Relaxed structures from a DFT study of interstitial H near the interface of pseudomorphic Al0.5Ga0.5N on GaN(0001)

They can include metastable forms and reference structures, such as a clean host or a free molecule. Learned potentials proposed many of the starting structures, and made any amorphous part.

A periodic cell (Al40Ga120HN160, charge +1), relaxed in HSE06:
321
Lattice="12.7344 0 0 0 11.0283 0 0 0 25.6158" pbc="T T T"
N 3.181 1.844 0.668
N 6.375 1.843 0.715
N 9.548 1.839 0.677
N 12.729 1.843 0.715
N 1.587 4.588 0.671
N 4.779 4.59 0.715
N 7.958 4.595 0.676
N 11.142 4.597 0.721
N 6.371 7.348 0.668
N 12.725 7.348 0.668
N 3.185 7.356 0.743
N 9.552 7.355 0.72
N 1.595 10.11 0.743
N 4.77 10.107 0.697
N 7.966 10.115 0.714
N 11.135 10.113 0.67
Ga 1.593 0.941 1.316
Ga 4.773 0.935 1.302
Ga 7.966 0.923 1.337
Ga 11.134 0.918 1.324
Ga -0.001 3.68 1.336
Ga 3.178 3.678 1.321
Ga 6.377 3.68 1.335
Ga 9.545 3.673 1.326
Ga 1.571 6.421 1.303
Ga 4.795 6.426 1.316
Ga 7.959 6.428 1.324
Ga 11.141 6.434 1.338
Ga 3.188 9.194 1.347
Ga 6.379 9.181 1.302
Ga 9.555 9.193 1.335
Ga 12.712 9.181 1.303
N 4.779 0.95 3.266
N 7.961 0.919 3.298
N 11.139 0.917 3.29
N 1.587 0.952 3.275
N 3.181 3.68 3.289
N 6.375 3.679 3.296
N 9.548 3.675 3.29
N 12.728 3.679 3.296
N 1.565 6.413 3.266
N 4.8 6.416 3.274
N 7.959 6.432 3.289
N 11.14 6.434 3.297
N 6.392 9.179 3.266
N 9.552 9.189 3.296
N 12.703 9.179 3.266
N 3.184 9.192 3.394
Ga 3.181 7.255 3.834
Ga 1.505 10.158 3.834
Ga 4.86 10.16 3.838
Ga 3.184 1.847 3.923
Ga 9.551 1.841 3.929
Ga 12.719 1.85 3.925
Ga 6.379 1.85 3.925
Ga 1.583 4.582 3.928
Ga 4.783 4.581 3.925
Ga 7.964 4.598 3.929
Ga 11.136 4.597 3.926
Ga 6.376 7.349 3.924
Ga 12.725 7.348 3.924
Ga 9.549 7.352 3.926
Ga 7.972 10.111 3.925
Ga 11.127 10.112 3.929
N 3.182 7.311 5.829
Ga 3.183 9.191 5.778
N 1.555 10.13 5.829
N 4.811 10.131 5.83
N 0.001 1.837 5.887
N 3.183 1.835 5.884
N 6.364 1.838 5.886
N 9.55 1.838 5.888
N 1.591 4.597 5.888
N 4.774 4.597 5.886
N 7.958 4.597 5.888
N 11.141 4.596 5.887
N 0.003 7.355 5.884
N 6.362 7.355 5.884
N 9.549 7.353 5.887
N 7.956 10.108 5.887
N 11.144 10.109 5.889
Ga 1.592 0.928 6.525
Ga 4.773 0.928 6.525
Ga 7.959 0.92 6.525
Ga 11.14 0.92 6.525
Ga 3.183 3.678 6.524
Ga 6.368 3.677 6.524
Ga 9.55 3.677 6.525
Ga 12.73 3.677 6.524
Ga 1.583 6.432 6.525
Ga 4.782 6.431 6.525
Ga 7.96 6.433 6.524
Ga 11.139 6.432 6.524
Ga 6.373 9.185 6.525
Ga 9.549 9.189 6.524
Ga 12.728 9.185 6.525
H 3.176 9.185 7.735
N 1.59 0.914 8.483
N 4.774 0.914 8.481
N 7.957 0.919 8.483
N 11.142 0.919 8.481
N 3.182 3.673 8.481
N 6.366 3.677 8.482
N 9.549 3.678 8.481
N 12.732 3.677 8.482
N 1.596 6.435 8.481
N 4.768 6.435 8.483
N 7.954 6.437 8.48
N 11.144 6.436 8.483
N 0.004 9.193 8.481
N 6.361 9.193 8.481
N 9.549 9.189 8.482
N 3.181 9.19 8.74
Ga 3.183 1.838 9.127
Ga 6.37 1.843 9.123
Ga 9.55 1.841 9.12
Ga 12.727 1.843 9.123
Ga 1.588 4.589 9.121
Ga 4.776 4.588 9.124
Ga 7.96 4.598 9.12
Ga 11.138 4.597 9.122
Ga -0.001 7.353 9.126
Ga 6.367 7.353 9.126
Ga 9.548 7.351 9.123
Ga 7.963 10.11 9.123
Ga 11.136 10.111 9.12
Ga 3.181 7.288 9.19
Ga 1.534 10.141 9.189
Ga 4.829 10.142 9.185
N 3.184 1.838 11.079
N 6.363 1.837 11.08
N 9.551 1.839 11.073
N 12.731 1.837 11.08
N 1.592 4.597 11.075
N 4.772 4.594 11.08
N 7.96 4.598 11.073
N 11.139 4.595 11.079
N 3.18 7.339 11.122
N 0.003 7.355 11.078
N 6.366 7.355 11.078
N 9.547 7.351 11.079
N 1.578 10.114 11.122
N 4.786 10.117 11.115
N 7.955 10.107 11.08
N 11.143 10.11 11.074
Ga 1.59 0.932 11.732
Ga 4.774 0.929 11.743
Ga 7.96 0.92 11.712
Ga 11.138 0.918 11.723
Ga 3.18 3.677 11.726
Ga 6.37 3.678 11.713
Ga 9.547 3.675 11.722
Ga 12.732 3.678 11.713
Ga 1.579 6.425 11.743
Ga 4.784 6.427 11.732
Ga 7.957 6.432 11.724
Ga 11.141 6.434 11.713
Ga 3.184 9.192 11.733
Ga 6.373 9.186 11.743
Ga 9.551 9.191 11.713
Ga 12.72 9.186 11.743
N 1.621 0.941 13.677
N 4.744 0.906 13.7
N 7.988 0.937 13.663
N 11.111 0.902 13.687
N 0.029 3.695 13.664
N 3.152 3.66 13.69
N 6.397 3.695 13.664
N 9.519 3.659 13.686
N 1.557 6.414 13.7
N 4.808 6.45 13.677
N 7.928 6.417 13.687
N 11.172 6.452 13.664
N 3.213 9.209 13.677
N 6.339 9.172 13.699
N 9.58 9.209 13.664
N 12.7 9.171 13.699
Al 3.181 1.841 14.282
Ga 6.372 1.842 14.291
Al 9.548 1.838 14.271
Ga 12.733 1.842 14.291
Al 1.588 4.593 14.278
Ga 4.778 4.594 14.292
Al 7.957 4.595 14.272
Ga 11.143 4.597 14.286
Ga 3.185 7.352 14.294
Al 6.368 7.351 14.281
Ga 9.552 7.354 14.286
Al 12.729 7.35 14.281
Ga 1.591 10.113 14.294
Al 4.775 10.11 14.28
Ga 7.963 10.113 14.29
Al 11.138 10.11 14.277
N 3.15 1.821 16.173
N 9.517 1.82 16.165
N 0.027 1.856 16.245
N 6.396 1.856 16.244
N 1.558 4.576 16.171
N 4.803 4.611 16.246
N 7.926 4.577 16.166
N 11.17 4.613 16.241
N 6.335 7.334 16.172
N 12.7 7.334 16.172
N 3.211 7.369 16.247
N 9.579 7.37 16.242
N 1.619 10.127 16.247
N 4.743 10.091 16.172
N 7.988 10.127 16.244
N 11.108 10.092 16.169
Al 1.595 0.923 16.81
Ga 4.766 0.915 16.814
Al 7.964 0.923 16.808
Ga 11.131 0.915 16.812
Al 0.003 3.68 16.809
Ga 3.173 3.672 16.816
Al 6.373 3.68 16.809
Ga 9.54 3.671 16.809
Ga 1.581 6.428 16.814
Al 4.78 6.437 16.81
Ga 7.95 6.428 16.812
Al 11.146 6.437 16.808
Al 3.188 9.194 16.81
Ga 6.358 9.186 16.814
Al 9.555 9.194 16.808
Ga 12.723 9.186 16.814
N 1.625 0.939 18.703
N 7.992 0.94 18.701
N 0.033 3.697 18.701
N 6.401 3.697 18.701
N 4.809 6.454 18.703
N 11.176 6.454 18.701
N 3.217 9.211 18.703
N 9.584 9.211 18.701
N 4.743 0.901 18.772
N 11.11 0.902 18.77
N 3.151 3.659 18.773
N 9.518 3.659 18.767
N 1.56 6.416 18.772
N 7.927 6.416 18.77
N 6.335 9.173 18.772
N 12.702 9.173 18.772
Ga 0.007 1.844 19.337
Al 3.177 1.835 19.338
Ga 6.375 1.844 19.337
Al 9.544 1.836 19.334
Al 1.585 4.593 19.337
Ga 4.784 4.601 19.337
Al 7.953 4.592 19.335
Ga 11.149 4.601 19.335
Al 6.361 7.35 19.337
Al 12.728 7.35 19.337
Ga 3.191 7.358 19.339
Ga 9.558 7.358 19.335
Ga 1.599 10.115 19.338
Al 4.769 10.107 19.338
Ga 7.966 10.115 19.337
Al 11.136 10.107 19.336
N 3.148 1.817 21.232
N 9.515 1.819 21.226
N 1.556 4.577 21.23
N 7.924 4.575 21.227
N 6.331 7.333 21.232
N 12.7 7.333 21.232
N 4.739 10.089 21.232
N 11.108 10.09 21.229
N 0.03 1.856 21.299
N 6.397 1.856 21.299
N 4.806 4.615 21.299
N 11.172 4.613 21.296
N 3.213 7.372 21.302
N 9.581 7.371 21.296
N 1.622 10.127 21.302
N 7.989 10.128 21.298
Al 1.596 0.922 21.865
Ga 4.766 0.913 21.862
Al 7.965 0.924 21.86
Ga 11.131 0.915 21.858
Al 0.003 3.681 21.86
Ga 3.173 3.672 21.857
Al 6.373 3.681 21.86
Ga 9.54 3.671 21.86
Ga 1.582 6.429 21.862
Al 4.779 6.438 21.865
Ga 7.95 6.427 21.858
Al 11.146 6.436 21.861
Al 3.188 9.194 21.867
Ga 6.357 9.186 21.862
Al 9.555 9.193 21.86
Ga 12.724 9.187 21.862
N 1.625 0.938 23.764
N 4.742 0.899 23.827
N 7.996 0.941 23.756
N 11.106 0.901 23.818
N 0.033 3.698 23.757
N 3.149 3.658 23.817
N 6.404 3.698 23.757
N 9.517 3.658 23.821
N 1.56 6.415 23.827
N 7.926 6.414 23.819
N 4.808 6.455 23.764
N 11.175 6.454 23.757
N 3.218 9.212 23.769
N 6.332 9.173 23.826
N 9.586 9.21 23.756
N 12.701 9.173 23.826
Ga -0.001 1.844 24.375
Al 3.18 1.84 24.383
Ga 6.377 1.844 24.375
Al 9.547 1.839 24.39
Al 1.587 4.59 24.385
Ga 4.781 4.595 24.375
Al 7.957 4.594 24.389
Ga 11.146 4.599 24.38
Al 6.367 7.349 24.384
Al 12.727 7.349 24.384
Ga 3.188 7.357 24.387
Ga 9.556 7.356 24.379
Ga 1.597 10.113 24.387
Al 4.771 10.108 24.396
Ga 7.968 10.116 24.375
Al 11.135 10.111 24.385

A periodic cell (Al40Ga120HN160, net moment 1 μB), relaxed in HSE06:
321
Lattice="12.7344 0 0 0 11.0283 0 0 0 25.6158" pbc="T T T"
N 0.001 1.841 0.72
N 3.182 1.839 0.675
N 6.37 1.841 0.72
N 9.549 1.839 0.675
N 1.59 4.596 0.675
N 4.777 4.598 0.719
N 7.957 4.596 0.676
N 11.144 4.598 0.72
N 3.185 7.354 0.72
N 6.365 7.353 0.675
N 9.553 7.355 0.721
N 12.732 7.353 0.675
N 1.593 10.112 0.72
N 4.774 10.11 0.675
N 7.961 10.112 0.72
N 11.14 10.11 0.675
Ga 1.596 0.924 1.341
Ga 4.771 0.918 1.327
Ga 7.964 0.923 1.341
Ga 11.137 0.918 1.328
Ga 0.005 3.681 1.341
Ga 3.178 3.675 1.327
Ga 6.372 3.681 1.341
Ga 9.546 3.675 1.329
Ga 1.586 6.432 1.328
Ga 4.781 6.437 1.341
Ga 7.954 6.432 1.329
Ga 11.147 6.438 1.343
Ga 3.188 9.194 1.341
Ga 6.363 9.189 1.328
Ga 9.556 9.195 1.343
Ga 12.729 9.189 1.328
N 1.593 0.922 3.296
N 4.774 0.92 3.288
N 7.962 0.921 3.296
N 11.139 0.919 3.288
N 0.001 3.68 3.296
N 3.181 3.678 3.288
N 6.369 3.68 3.296
N 9.549 3.677 3.29
N 1.588 6.433 3.288
N 4.778 6.435 3.296
N 7.957 6.434 3.29
N 11.144 6.436 3.298
N 3.185 9.192 3.296
N 6.366 9.19 3.288
N 9.552 9.193 3.298
N 12.731 9.19 3.288
Ga 3.184 1.841 3.925
Ga 6.368 1.84 3.921
Ga 9.552 1.84 3.928
Ga 12.731 1.84 3.921
Ga 1.592 4.597 3.928
Ga 4.774 4.596 3.925
Ga 7.96 4.598 3.929
Ga 11.141 4.597 3.926
Ga 0.001 7.354 3.929
Ga 3.182 7.351 3.921
Ga 6.368 7.354 3.929
Ga 9.55 7.354 3.926
Ga 1.59 10.11 3.921
Ga 4.777 10.111 3.925
Ga 7.958 10.11 3.926
Ga 11.143 10.111 3.929
N 3.184 1.84 5.882
N 6.371 1.842 5.879
N 9.551 1.84 5.886
N 12.729 1.842 5.879
N 1.592 4.595 5.887
N 4.775 4.595 5.885
N 7.96 4.598 5.887
N 11.141 4.598 5.885
N 3.183 7.348 5.879
N 0 7.354 5.887
N 6.367 7.354 5.887
N 9.55 7.354 5.886
N 1.591 10.11 5.88
N 4.776 10.11 5.882
N 7.958 10.111 5.886
N 11.143 10.111 5.887
Ga 1.587 0.922 6.507
Ga 4.779 0.923 6.508
Ga 7.959 0.921 6.519
Ga 11.142 0.921 6.519
Ga 3.184 3.676 6.52
Ga 6.367 3.678 6.519
Ga 9.551 3.678 6.52
Ga 12.732 3.678 6.519
Ga 1.592 6.433 6.519
Ga 4.775 6.433 6.519
Ga 7.959 6.436 6.52
Ga 11.142 6.435 6.52
Ga 0.001 9.193 6.52
Ga 3.183 9.187 6.507
Ga 6.366 9.193 6.52
Ga 9.55 9.192 6.52
N 1.572 0.931 8.46
N 4.793 0.931 8.458
N 7.961 0.92 8.479
N 11.139 0.92 8.477
N 3.183 3.675 8.479
N 6.369 3.68 8.48
N 9.55 3.679 8.478
N 12.73 3.68 8.48
N 1.589 6.43 8.478
N 4.776 6.43 8.48
N 7.959 6.437 8.478
N 11.141 6.436 8.481
N 0.002 9.193 8.479
N 3.183 9.169 8.46
N 6.365 9.193 8.479
N 9.55 9.192 8.481
Ga 3.184 1.832 9.105
Ga 6.372 1.842 9.111
Ga 9.551 1.841 9.111
Ga 12.726 1.842 9.111
Ga 1.591 4.594 9.111
Ga 4.774 4.593 9.114
Ga 7.96 4.599 9.111
Ga 11.14 4.598 9.114
Ga 3.182 7.345 9.111
Ga 0.001 7.355 9.111
Ga 6.367 7.355 9.111
Ga 9.549 7.354 9.114
Ga 1.597 10.114 9.108
Ga 4.769 10.114 9.105
Ga 7.957 10.11 9.114
Ga 11.144 10.112 9.111
H 3.182 0.002 10.016
N 6.365 1.839 11.074
N 9.552 1.84 11.069
N 12.73 1.839 11.074
N 3.185 1.86 11.087
N 1.591 4.601 11.07
N 4.774 4.599 11.076
N 7.961 4.596 11.069
N 11.139 4.594 11.075
N 3.18 7.352 11.074
N 6.372 7.352 11.07
N 9.548 7.352 11.076
N 12.732 7.352 11.07
N 1.572 10.1 11.093
N 4.793 10.102 11.087
N 7.959 10.109 11.075
N 11.141 10.112 11.069
Ga 1.588 0.924 11.709
Ga 4.778 0.922 11.72
Ga 7.961 0.921 11.702
Ga 11.139 0.919 11.713
Ga 0.001 3.679 11.702
Ga 3.18 3.694 11.721
Ga 6.369 3.679 11.702
Ga 9.548 3.675 11.712
Ga 1.587 6.436 11.713
Ga 4.779 6.438 11.702
Ga 7.958 6.43 11.713
Ga 11.142 6.433 11.702
Ga 3.185 9.187 11.709
Ga 6.379 9.182 11.721
Ga 9.552 9.192 11.702
Ga 12.716 9.182 11.721
N 1.621 0.939 13.661
N 4.746 0.904 13.685
N 7.989 0.938 13.657
N 11.112 0.903 13.681
N 0.03 3.696 13.657
N 3.153 3.665 13.687
N 6.397 3.696 13.657
N 9.52 3.659 13.681
N 1.56 6.418 13.681
N 7.929 6.416 13.681
N 4.806 6.454 13.658
N 11.172 6.451 13.657
N 3.214 9.209 13.661
N 6.34 9.172 13.687
N 9.581 9.209 13.658
N 12.7 9.172 13.687
Ga 0.001 1.842 14.277
Al 3.182 1.841 14.263
Ga 6.371 1.842 14.277
Al 9.549 1.839 14.262
Al 1.589 4.598 14.265
Ga 4.779 4.6 14.278
Al 7.958 4.595 14.262
Ga 11.144 4.597 14.276
Ga 3.185 7.354 14.278
Al 6.367 7.351 14.265
Ga 9.553 7.355 14.276
Al 12.731 7.351 14.265
Ga 1.592 10.111 14.276
Al 4.775 10.109 14.263
Ga 7.963 10.113 14.278
Al 11.139 10.11 14.265
N 3.151 1.821 16.159
N 9.518 1.821 16.159
N 0.028 1.857 16.235
N 6.396 1.857 16.235
N 1.558 4.578 16.16
N 4.804 4.614 16.235
N 7.926 4.578 16.159
N 11.171 4.613 16.234
N 6.335 7.334 16.16
N 12.701 7.334 16.16
N 3.212 7.37 16.235
N 9.579 7.37 16.234
N 1.62 10.127 16.234
N 4.743 10.092 16.159
N 7.988 10.128 16.236
N 11.109 10.092 16.16
Al 1.597 0.924 16.798
Ga 4.766 0.915 16.802
Al 7.964 0.924 16.799
Ga 11.133 0.916 16.803
Al 0.004 3.681 16.799
Ga 3.174 3.673 16.802
Al 6.373 3.681 16.799
Ga 9.541 3.672 16.802
Ga 1.582 6.429 16.804
Al 4.78 6.438 16.799
Ga 7.95 6.429 16.803
Al 11.147 6.437 16.799
Al 3.188 9.195 16.798
Ga 6.358 9.186 16.803
Al 9.556 9.195 16.799
Ga 12.724 9.186 16.803
N 1.625 0.941 18.692
N 7.993 0.941 18.693
N 0.034 3.697 18.693
N 6.401 3.697 18.693
N 4.809 6.455 18.693
N 11.176 6.454 18.693
N 3.217 9.212 18.692
N 9.585 9.211 18.693
N 4.744 0.902 18.761
N 11.111 0.903 18.762
N 3.152 3.66 18.761
N 9.519 3.659 18.761
N 1.56 6.417 18.762
N 7.927 6.416 18.762
N 6.335 9.174 18.762
N 12.702 9.174 18.762
Ga 0.008 1.845 19.331
Al 3.178 1.836 19.329
Ga 6.375 1.845 19.331
Al 9.545 1.837 19.33
Al 1.586 4.593 19.33
Ga 4.784 4.601 19.331
Al 7.953 4.593 19.33
Ga 11.15 4.601 19.331
Ga 3.192 7.359 19.331
Al 6.362 7.351 19.33
Ga 9.559 7.358 19.331
Al 12.728 7.351 19.33
Ga 1.6 10.116 19.331
Al 4.769 10.108 19.33
Ga 7.967 10.116 19.331
Al 11.137 10.108 19.33
N 3.149 1.819 21.222
N 9.516 1.82 21.222
N 1.557 4.577 21.222
N 7.924 4.577 21.222
N 6.332 7.334 21.222
N 12.699 7.334 21.222
N 4.74 10.091 21.222
N 11.107 10.091 21.222
N 0.03 1.857 21.291
N 6.397 1.857 21.291
N 4.806 4.614 21.292
N 11.173 4.614 21.292
N 3.214 7.372 21.292
N 9.581 7.372 21.292
N 1.622 10.129 21.291
N 7.989 10.129 21.292
Al 1.597 0.924 21.861
Ga 4.765 0.915 21.859
Al 7.964 0.924 21.861
Ga 11.132 0.915 21.86
Al 0.005 3.681 21.861
Ga 3.174 3.672 21.859
Al 6.373 3.681 21.861
Ga 9.541 3.672 21.86
Ga 1.582 6.429 21.859
Al 4.781 6.438 21.861
Ga 7.949 6.429 21.86
Al 11.148 6.438 21.861
Al 3.189 9.195 21.861
Ga 6.357 9.186 21.859
Al 9.556 9.195 21.861
Ga 12.724 9.186 21.859
N 1.627 0.941 23.756
N 4.742 0.901 23.818
N 7.994 0.941 23.756
N 11.109 0.901 23.818
N 0.035 3.698 23.756
N 3.15 3.658 23.817
N 6.403 3.698 23.756
N 9.517 3.658 23.818
N 1.558 6.415 23.818
N 7.925 6.415 23.818
N 4.811 6.455 23.756
N 11.178 6.455 23.756
N 3.219 9.212 23.756
N 6.333 9.172 23.818
N 9.586 9.212 23.756
N 12.7 9.172 23.818
Ga 0.005 1.843 24.384
Al 3.18 1.838 24.392
Ga 6.373 1.843 24.384
Al 9.547 1.838 24.393
Al 1.588 4.595 24.392
Ga 4.781 4.6 24.384
Al 7.956 4.595 24.393
Ga 11.148 4.6 24.384
Ga 3.189 7.357 24.384
Al 6.364 7.352 24.393
Ga 9.556 7.357 24.384
Al 12.731 7.352 24.393
Ga 1.597 10.114 24.384
Al 4.772 10.109 24.392
Ga 7.965 10.114 24.384
Al 11.139 10.109 24.393

A periodic cell (Al40Ga120HN160, charge -1), relaxed in HSE06:
321
Lattice="12.7344 0 0 0 11.0283 0 0 0 25.6158" pbc="T T T"
N 0 1.842 0.717
N 3.182 1.839 0.67
N 6.371 1.842 0.717
N 9.549 1.84 0.673
N 1.589 4.595 0.67
N 4.778 4.598 0.715
N 7.958 4.598 0.675
N 11.143 4.6 0.719
N 3.185 7.352 0.717
N 6.366 7.352 0.673
N 9.553 7.356 0.722
N 12.731 7.352 0.673
N 1.593 10.111 0.715
N 4.774 10.109 0.671
N 7.962 10.111 0.718
N 11.139 10.109 0.673
Ga 1.596 0.924 1.34
Ga 4.771 0.918 1.327
Ga 7.965 0.922 1.344
Ga 11.136 0.917 1.33
Ga 0.005 3.683 1.343
Ga 3.178 3.676 1.329
Ga 6.372 3.683 1.343
Ga 9.546 3.676 1.334
Ga 1.585 6.43 1.331
Ga 4.782 6.436 1.344
Ga 7.954 6.433 1.336
Ga 11.148 6.439 1.349
Ga 3.188 9.194 1.341
Ga 6.363 9.188 1.331
Ga 12.728 9.188 1.331
Ga 9.556 9.196 1.35
N 1.591 0.923 3.288
N 4.776 0.92 3.279
N 7.964 0.919 3.293
N 11.137 0.917 3.284
N 0 3.683 3.292
N 3.181 3.679 3.282
N 6.37 3.683 3.292
N 9.549 3.678 3.29
N 1.585 6.43 3.285
N 4.781 6.432 3.294
N 7.957 6.437 3.293
N 11.144 6.439 3.301
N 3.185 9.189 3.288
N 6.367 9.189 3.285
N 9.552 9.194 3.302
N 12.73 9.189 3.285
Ga 3.184 1.841 3.924
Ga 6.371 1.842 3.919
Ga 9.552 1.84 3.934
Ga 12.728 1.842 3.918
Ga 1.594 4.594 3.938
Ga 4.772 4.593 3.935
Ga 7.959 4.6 3.937
Ga 11.142 4.599 3.933
Ga 3.182 7.345 3.92
Ga 0.003 7.357 3.941
Ga 6.366 7.357 3.941
Ga 9.55 7.356 3.937
Ga 1.59 10.109 3.922
Ga 4.777 10.11 3.925
Ga 7.955 10.11 3.938
Ga 11.146 10.111 3.941
N 3.184 1.837 5.867
N 6.382 1.848 5.862
N 9.551 1.844 5.887
N 12.717 1.848 5.862
N 1.594 4.587 5.891
N 4.772 4.587 5.889
N 7.96 4.604 5.89
N 11.141 4.604 5.888
N 3.183 7.331 5.864
N 0.004 7.358 5.895
N 6.363 7.358 5.895
N 9.55 7.358 5.891
N 1.593 10.11 5.866
N 4.774 10.11 5.868
N 7.954 10.11 5.893
N 11.148 10.11 5.895
Ga 1.578 0.927 6.497
Ga 4.787 0.927 6.498
Ga 7.958 0.922 6.525
Ga 11.143 0.923 6.525
Ga 3.184 3.657 6.549
Ga 6.368 3.677 6.525
Ga 9.551 3.682 6.527
Ga 12.731 3.677 6.525
Ga 1.594 6.426 6.528
Ga 4.772 6.426 6.528
Ga 7.956 6.443 6.531
Ga 11.145 6.442 6.531
Ga 3.183 9.173 6.498
Ga 9.55 9.197 6.534
Ga 0.017 9.201 6.55
Ga 6.351 9.2 6.55
N 1.519 0.96 8.414
N 4.845 0.959 8.413
N 3.183 9.104 8.415
N 7.972 0.922 8.482
N 11.128 0.922 8.48
N 3.183 3.632 8.5
N 6.38 3.688 8.482
N 9.55 3.686 8.484
N 12.719 3.688 8.482
N 1.585 6.408 8.483
N 4.781 6.408 8.485
N 7.957 6.449 8.486
N 11.143 6.449 8.489
N 0.034 9.211 8.501
N 6.333 9.21 8.501
N 9.55 9.2 8.49
Ga 3.183 1.716 9.149
Ga 6.382 1.847 9.104
Ga 9.551 1.843 9.116
Ga 12.716 1.847 9.103
Ga 1.601 4.57 9.116
Ga 4.765 4.569 9.119
Ga 7.959 4.61 9.115
Ga 11.141 4.609 9.118
Ga 3.182 7.325 9.103
Ga 0.016 7.372 9.116
Ga 6.353 7.371 9.115
Ga 9.549 7.364 9.12
Ga 7.938 10.11 9.118
Ga 11.164 10.111 9.115
Ga 4.67 10.169 9.149
Ga 1.697 10.17 9.152
H 3.18 11.026 9.805
N -0.001 1.837 11.075
N 6.362 1.837 11.075
N 9.552 1.84 11.077
N 3.185 1.89 11.134
N 1.589 4.607 11.08
N 4.777 4.604 11.085
N 7.962 4.595 11.076
N 11.138 4.592 11.082
N 6.377 7.349 11.078
N 12.728 7.349 11.079
N 3.181 7.356 11.076
N 9.548 7.351 11.084
N 1.546 10.085 11.14
N 4.819 10.088 11.133
N 7.963 10.109 11.084
N 11.137 10.112 11.078
Ga 1.604 0.915 11.704
Ga 4.762 0.913 11.714
Ga 7.956 0.92 11.7
Ga 11.144 0.918 11.711
Ga 0.005 3.675 11.701
Ga 3.18 3.701 11.731
Ga 6.364 3.676 11.701
Ga 9.548 3.673 11.713
Ga 1.587 6.441 11.711
Ga 4.778 6.444 11.7
Ga 7.957 6.428 11.714
Ga 11.143 6.431 11.703
Ga 3.184 9.205 11.703
Ga 6.385 9.179 11.731
Ga 9.552 9.195 11.703
Ga 12.711 9.179 11.731
N 1.619 0.94 13.672
N 4.747 0.905 13.696
N 7.989 0.938 13.663
N 11.111 0.902 13.687
N 0.03 3.696 13.663
N 3.153 3.675 13.707
N 6.398 3.696 13.663
N 9.52 3.658 13.686
N 1.559 6.42 13.688
N 7.93 6.414 13.689
N 11.171 6.449 13.665
N 4.808 6.456 13.664
N 3.213 9.208 13.672
N 6.349 9.168 13.707
N 9.581 9.208 13.665
N 12.691 9.168 13.707
Ga 0.003 1.84 14.275
Al 3.182 1.843 14.258
Ga 6.368 1.84 14.275
Al 9.549 1.837 14.261
Al 1.588 4.601 14.267
Ga 4.78 4.603 14.279
Al 7.958 4.594 14.262
Ga 11.144 4.596 14.274
Ga 3.185 7.357 14.275
Al 6.369 7.351 14.268
Ga 9.553 7.354 14.275
Al 12.73 7.351 14.268
Ga 1.59 10.11 14.27
Al 4.777 10.108 14.258
Ga 7.964 10.112 14.28
Al 11.138 10.11 14.268
N 3.151 1.822 16.163
N 9.518 1.821 16.162
N 0.026 1.857 16.24
N 6.397 1.857 16.239
N 1.556 4.58 16.167
N 4.806 4.615 16.242
N 7.927 4.577 16.163
N 11.17 4.613 16.238
N 6.336 7.332 16.168
N 12.7 7.332 16.168
N 3.212 7.369 16.241
N 9.579 7.37 16.239
N 1.619 10.127 16.239
N 4.744 10.091 16.163
N 7.99 10.129 16.243
N 11.107 10.094 16.168
Al 1.597 0.923 16.793
Ga 4.766 0.915 16.797
Al 7.964 0.924 16.798
Ga 11.133 0.917 16.802
Al 0.004 3.681 16.798
Ga 3.174 3.673 16.798
Al 6.373 3.68 16.798
Ga 9.541 3.672 16.8
Ga 1.582 6.43 16.803
Al 4.78 6.438 16.799
Ga 7.95 6.428 16.802
Al 11.146 6.437 16.798
Al 3.188 9.195 16.793
Ga 6.358 9.187 16.799
Al 9.555 9.195 16.8
Ga 12.725 9.187 16.799
N 1.625 0.941 18.692
N 7.993 0.941 18.695
N 0.033 3.698 18.695
N 6.402 3.698 18.695
N 4.809 6.455 18.696
N 11.176 6.454 18.695
N 3.217 9.212 18.692
N 9.585 9.211 18.696
N 4.744 0.903 18.762
N 11.11 0.903 18.764
N 3.151 3.66 18.762
N 9.519 3.659 18.763
N 1.56 6.417 18.765
N 7.928 6.416 18.764
N 6.336 9.173 18.763
N 12.702 9.173 18.763
Ga 0.008 1.844 19.328
Al 3.178 1.836 19.326
Ga 6.375 1.844 19.328
Al 9.545 1.837 19.329
Al 1.586 4.594 19.328
Ga 4.783 4.601 19.328
Al 7.953 4.593 19.329
Ga 11.15 4.601 19.329
Ga 3.192 7.36 19.328
Al 6.362 7.351 19.328
Ga 9.559 7.358 19.33
Al 12.728 7.351 19.328
Ga 1.6 10.116 19.326
Al 4.77 10.108 19.326
Ga 7.967 10.116 19.328
Al 11.137 10.107 19.328
N 3.148 1.819 21.22
N 9.516 1.82 21.222
N 1.556 4.576 21.221
N 7.924 4.577 21.222
N 6.333 7.333 21.222
N 12.698 7.333 21.222
N 4.74 10.091 21.22
N 11.107 10.091 21.222
N 0.03 1.857 21.291
N 6.398 1.857 21.291
N 4.806 4.614 21.291
N 11.173 4.615 21.292
N 3.214 7.372 21.291
N 9.581 7.371 21.292
N 1.622 10.129 21.29
N 7.99 10.129 21.291
Al 1.597 0.924 21.858
Ga 4.765 0.915 21.857
Al 7.964 0.924 21.86
Ga 11.132 0.915 21.858
Al 0.005 3.681 21.86
Ga 3.173 3.672 21.857
Al 6.373 3.681 21.86
Ga 9.541 3.672 21.86
Ga 1.581 6.429 21.858
Al 4.781 6.438 21.859
Ga 7.949 6.429 21.859
Al 11.147 6.438 21.861
Al 3.189 9.195 21.859
Ga 6.357 9.186 21.858
Al 9.556 9.195 21.86
Ga 12.724 9.186 21.858
N 1.627 0.941 23.753
N 4.742 0.901 23.815
N 7.995 0.941 23.754
N 11.108 0.901 23.816
N 0.034 3.699 23.753
N 3.15 3.658 23.814
N 6.403 3.699 23.753
N 9.517 3.659 23.817
N 1.557 6.416 23.815
N 7.926 6.416 23.817
N 4.811 6.456 23.753
N 11.177 6.456 23.755
N 3.219 9.212 23.753
N 6.334 9.172 23.815
N 9.586 9.212 23.754
N 12.7 9.172 23.815
Ga 0.005 1.843 24.384
Al 3.18 1.838 24.391
Ga 6.373 1.843 24.384
Al 9.547 1.838 24.393
Al 1.588 4.595 24.391
Ga 4.781 4.6 24.383
Al 7.956 4.596 24.395
Ga 11.148 4.601 24.386
Ga 3.189 7.356 24.384
Al 6.364 7.352 24.393
Ga 9.556 7.358 24.388
Al 12.73 7.352 24.393
Ga 1.597 10.114 24.383
Al 4.772 10.108 24.392
Ga 7.965 10.114 24.385
Al 11.138 10.108 24.393
